Simulation summary

| formula | space group | case | method | remark | result |
|---|---|---|---|---|---|
| 4H-carborundum | - | sulfur on the silicon site (S_{Si}), Si site with quasi-cubic stacking, spin magnetic moments of 0 μB in the 0 charge state and 1 μB in the -1 charge state, with the 0 state in a metastable atomic configuration | HSE06 + one-dimensional multiphonon theory | from an extrapolated curve; such values missed their lab check badly, and real capture can be far faster | direct NMP electron capture cross section, 300 K, charge state 0 9.7e-15 cm²; direct NMP electron capture cross section, 150 K, charge state 0 1.4e-14 cm²; direct NMP electron capture cross section, 450 K, charge state 0 7.6e-15 cm²; Cn (300 K, direct multiphonon capture, defect charge q = 0 before capture) 1.9e-07 cm³/s; activation energy of the electron capture cross-section near 300 K, charge state 0 -0.02 eV |
| beta-trisilicon tetranitride | P6_3/m | phosphorus on the silicon site (P_{Si}), total magnetic moment 1 μB for q = -2 and 0 μB for q = -3 | DD-r2SCAN + one-dimensional multiphonon theory with HSE06 coupling | it has rearranged away from the named sites; one charge is never the lowest (negative U); the repulsion is overstated; such values missed their lab check badly, and real capture can be far faster | direct NMP electron capture cross section, 300 K, charge state -2 2.1e-20 cm² |
| monoclinic hafnium(IV) oxide | - | hafnium vacancy (V_{Hf}), net magnetization 0 μB (q = -2), 1 μB (q = -3), metastable geometry for q = -3 | DD-r2SCAN + one-dimensional multiphonon theory with HSE06 coupling | one charge is never the lowest (negative U); a lower electronic state was found; the carrier changes its orbital on the way; one vibration describes it poorly; the host also self-traps holes; other routes probably dominate; such values missed their lab check badly, and real capture can be far faster | direct NMP hole capture cross section, 300 K, charge state -3 1.5e-15 cm² |
| GaN (gallium mononitride) | - | silver on the gallium site (Ag_{Ga}), net magnetization 1 μB (q = -1), 0 μB (q = -2), metastable geometry for q = -1 | HSE06 + one-dimensional multiphonon theory | the carrier changes its orbital on the way; other routes probably dominate; depends on where the coupling is taken; such values missed their lab check badly, and real capture can be far faster | direct NMP electron capture cross section, 300 K, charge state -1 1.4e-24 cm²; direct NMP electron capture cross section, 450 K, charge state -1 7e-24 cm²; Cn (300 K, direct multiphonon capture, defect charge q = -1 before capture) 3.8e-17 cm³/s; activation energy of the electron capture cross-section near 300 K, charge state -1 0.09 eV |
| HfZrO4 | Pc | Co on Hf's site, net spin 4 μB at charge -1 and 3 μB at charge -2 | HSE06 + one-dimensional multiphonon theory | a real capture probably passes through an excited state; the host also self-traps holes; other routes probably dominate; depends on where the coupling is taken; such values missed their lab check badly, and real capture can be far faster | direct NMP hole capture cross section, 300 K, charge state -2 7.4e-16 cm²; direct NMP hole capture cross section, 150 K, charge state -2 5.6e-16 cm²; direct NMP hole capture cross section, 450 K, charge state -2 1.4e-15 cm²; direct multiphonon hole capture coefficient at room temperature for the defect in charge state -2 5.5e-09 cm³/s; activation energy of the hole capture cross section near 300 K for charge state -2 0.03 eV |
| Si (elemental silicon) | - | complex of the oxygen interstitial and the hydrogen interstitial (O_{i}–H_{i}), total magnetic moment 0 μB for q = +1 and 1 μB for q = 0 | DD-r2SCAN + one-dimensional multiphonon theory with HSE06 coupling | one charge is never the lowest (negative U); from an extrapolated curve; other routes probably dominate; near or past the s-wave limit, so it only shows fast capture; such values missed their lab check badly, and real capture can be far faster | direct NMP electron capture cross section, 300 K, charge state +1 7.5e-15 cm² |
| InGaZnO4 (indium gallium zinc oxide) | P2/m | iron on the gallium site (Fe_{Ga}), cation-ordered structure, total magnetic moment 4 μB for q = +1 and 5 μB for q = 0 | r2SCAN + one-dimensional multiphonon theory with HSE06 coupling | other routes probably dominate; depends on where the coupling is taken; such values missed their lab check badly, and real capture can be far faster | direct NMP electron capture cross section, 300 K, charge state +1 2.9e-15 cm² |
| β-gallium sesquioxide | C2/m | silver on the gallium site (Ag_{Ga}), Ga site with 6 O ligands, mean bond length 2.00 Å, net spin moment 2 μB when the charge is 0 and 1 μB when it is -1 | HISS + one-dimensional multiphonon theory with HSE06 coupling | from an extrapolated curve; depends on where the coupling is taken; such values missed their lab check badly, and real capture can be far faster | direct NMP electron capture cross section, 300 K, charge state 0 2.3e-21 cm² |
| α-quartz silicon(IV) oxide | - | mercury on the silicon site (Hg_{Si}), net magnetization 0 μB (q = 0), 1 μB (q = -1), metastable geometry for q = 0 | HISS + one-dimensional multiphonon theory with HSE06 coupling | a lower electronic state was found; one vibration describes it poorly; other routes probably dominate; depends on where the coupling is taken; such values missed their lab check badly, and real capture can be far faster | direct NMP hole capture cross section, 300 K, charge state -1 1.1e-19 cm² |
| ZnO (zinc monoxide) | - | manganese on the zinc site (Mn_{Zn}), total magnetic moment 3 μB for q = +2 and 4 μB for q = +1 | r2SCAN + one-dimensional multiphonon theory with HSE06 coupling | one charge would lose its carrier to a band; from an extrapolated curve; other routes probably dominate; such values missed their lab check badly, and real capture can be far faster | direct NMP electron capture cross section, 300 K, charge state +2 1.4e-18 cm² |
| Ge (germanium) | - | substitutional mercury (Hg_{Ge}), total magnetic moment 1 μB for q = -1 and 0 μB for q = -2 | r2SCAN + one-dimensional multiphonon theory with HSE06 coupling | the carrier changes its orbital on the way; depends on the cell's size; other routes probably dominate; such values missed their lab check badly, and real capture can be far faster | direct NMP electron capture cross section, 300 K, charge state -1 3.6e-20 cm² |
| corundum (aluminum(III) oxide) | - | calcium on the aluminum site (Ca_{Al}), total magnetic moment 2 μB for q = +1 and 1 μB for q = 0 | HISS + one-dimensional multiphonon theory with HSE06 coupling | the carrier changes its orbital on the way; from an extrapolated curve; such values missed their lab check badly, and real capture can be far faster | direct NMP hole capture cross section, 300 K, charge state 0 4e-15 cm² |